When TaPtCu4 (F-43m) is calculated with DFT-HSE06 (remark: doubtful: it includes the strain energy of another functional's geometry), the formation enthalpy is -0.18 eV atom⁻¹. When ScAgTe₂ (P3m1, #156) is calculated with DFT-PBEsol, the formation enthalpy is -0.73 eV atom⁻¹. We ran DFT-PBEsol on LaAlTa₂O₈ (Cmmm, #65) and found that its formation enthalpy is -3.01 eV atom⁻¹. We ran r²SCAN-L on PtCuAl (P3̄m1, #164) and found that its mean density of states in a window of roughly ±0.2 eV centred on EF is 0.305 states/eV per atom. We ran DFT-PBEsol on vanadium tetraphosphide (VP₄) (C2/c, #15) and found that its lowest optical phonon frequency at Γ (imaginary shown as negative) is 151.6 cm-1. When MgTiN₂ (R3̄m, #166) ((0001) plane strained biaxially by +1%) is calculated with DFT-r2SCAN, the strain energy per atom is 3.263 meV atom⁻¹ and the average in-plane stress (tensile positive) is 5.608 GPa. When Ga₄NP₃ (P4̄m2, #115) is calculated with SG4, the formation enthalpy is -0.27 eV atom⁻¹. When SnZnSe2 (R3m) (at 1 GPa) is calculated with DFT (LDA) (remark: without LO-TO splitting), the maximum zone-center phonon frequency (no LO-TO splitting) is 254 cm-1. When Rb₂PtH₄ (I4/mmm, #139) is calculated with DFT (LDA), the mean atomic volume is 19.0 Å3/atom. We ran DFT (LDA) on Nb₂Ru (I4/mmm, #139) and found that its formation enthalpy is -0.16 eV atom⁻¹. When MgZn₃Se₂Te₂ (P3m1, #156) (at 2 GPa) is calculated with DFT-HSE06 (remark: without LO-TO splitting), the maximum zone-center phonon frequency (no LO-TO splitting) is 320 cm-1. We ran DFT-r2SCAN on strontium nitride fluoride (Sr₂NF) (R3̄m, #166) and found that its mean atomic volume is 18.8 Å3/atom.